Computed values

At the HSE06 level, the Sc(Al)-V(N) complex in wurtzite AlN (minimum-energy configuration at every charge state) (remark: not checked against measurements) shows a ΔE_form at ε_vol = -1.5% (hydrostatic), q = -1, EF at VBM of 116 meV, a ΔE_form at ε_vol = +1.5% (hydrostatic), q = -1, EF at VBM of -123 meV, a formation enthalpy change of the defect in charge state -1 with -2% equibiaxial strain in the (001) plane, Fermi energy at the valence-band edge of 406 meV, a formation enthalpy change of the defect in charge state -1 with +2% equibiaxial strain in the (001) plane, Fermi energy at the valence-band edge of -484 meV, a strain-induced shift in formation energy for the lowest-energy defect orientation, uniaxial stress along [100], -1% strain, q = -1, EF = E_VBM of 66 meV and a strain-induced shift in formation energy for the lowest-energy defect orientation, uniaxial stress along [100], +1% strain, q = -1, EF = E_VBM of -115 meV.
At the HISS level, an O-vacancy defect with NH added, near the a-HfO2/a-In2O3 heterointerface (0.0 Å from interface 1 on the amorphous HfO2 side) (remark: one site in one model; the glass itself may hold the carrier; the passivant doesn't stay bonded at the defect; the defect moves or rebonds away from this site; its depth differs with its charge; the same calculation in HSE06 missed its lab check) shows a (+5/0) charge transition level above the VBM of amorphous In2O3 of 2.19 eV.
According to r²SCAN+rVV10, a surface W atom (bonded to O and 10 W, and to Cl of the adsorbate; 1.2 Å below the adsorbate-free surface's top heavy atom; one of 3 alike) beside reacted HfCl4 (split into Cl3Hf (on O and W) and Cl (on W)) on O(2×1)/W(110) with threefold-hollow adsorption at θ_O = 0.5 (surface concentration Γ = 0.88 nm⁻²) (remark: other products may be lower) has a tungsten–oxygen bond length of 2.07 Å, a shortest W–W bond of 2.63 Å, a longest W-W bond distance of 3.24 Å and a d(W–Cl_ads) of 2.68 Å.
According to HSE06, an O vacancy with added NH near the interface of amorphous SiO2 on amorphous InGaZnO4 (2.2 Å into the amorphous InGaZnO4 from interface 1) (remark: one site in one model; not checked against measurements) has a binding energy (positive if bound) relative to a free NH radical, charge +1 before and after of 3.52 eV, a binding energy (positive if bound) relative to a free NH radical, charge 0 before and after of 4.67 eV and a BE w.r.t. free NH radical (EF at amorphous InGaZnO4 CB minimum, positive = bound) of 4.67 eV.
According to RPBE//rev-vdW-DF2, SiH4 adsorbed on Ru(0001) with an Cl precoverage of 5.9 nm⁻² (1.02 nm² surface supercell) (remark: the same calculation in rev-vdW-DF2 missed its lab check on clean surfaces; a pose with a barely broken bond is lower; an adsorbed state may be short-lived; only a state on top of the layer, and a chemisorbed one may have been missed; it may split as it lands) has a ΔE_ads (negative for stable adsorption) of 0.14 eV.
According to G0W0@ωB97X-D3(BJ)//ωB97X-D3(BJ), gaseous AlH2(hmds) (name: (bis(trimethylsilyl)amido)dihydridoaluminium) has a vertical ionization energy from occupied level 1 (counted from the HOMO, degenerate levels as one) of 9.3 eV.
According to B3LYP-D4/C-PCM with no outer waters, the aqueous [Ti(C7H5O3)(OH)(H2O)3]²⁺ ion (distorted octahedral, singlet, ligand bound by 1 carboxyl O and 1 phenolic O, protonated at carboxyl O; ligand, in any protonation state: salicylate) has an O–H distance for the bond involving the most positive hydrogen atom of 0.973 Å, a vibrational zero-point energy of 518.0 kJ/mol and a number of atoms coordinated to Ti of 6.
At the HSE06-D3(BJ) on r²SCAN+rVV10 geometries level, a bilayer of HfSSe (S-Hf-Se from the bottom) sliding from AbC AbC to AbC BcA stacking (atomic planes listed from the bottom, A/B/C for anions and a/b/c for cations) (remark: not checked against measurements) shows a shift in the vacuum electrostatic potential step, Δ(V_above − V_below) of -40.6 mV and an out-of-plane 2D switchable polarisation (magnitude of ΔPz/2) of 0.180 pC/m.